Computed values

1. LaSc5SiSe3S2 (Cm): TM (remark: doubtful: it includes the strain energy of another functional's geometry) E_f -1.69 eV/atom
2. tetragonal Au4Ge3La (P4/mmm): PBEsol E_f -0.39 eV/atom
3. Sn2Ge5Te7 (R-3m): PBEsol E_f -0.14 eV/atom
4. trigonal CrGaIr (P3m1): MS2 (remark: doubtful: it includes the strain energy of another functional's geometry) E_f -0.19 eV/atom
5. trigonal Al6BN8Sc (P3m1): r2SCAN E_f -1.43 eV/atom
6. hexagonal AsC2CuMn4 (P-6m2): PET-OMat-S (machine-learned potential) E_f -0.02 eV/atom
7. rhombohedral Al4NPSb2 (R3m): revTPSS (remark: doubtful: it includes the strain energy of another functional's geometry) E_f -0.11 eV/atom
8. Ba5SrLa2Sn8 (I4/mmm): MS-B86bl (remark: doubtful: it includes the strain energy of another functional's geometry) E_f -0.64 eV/atom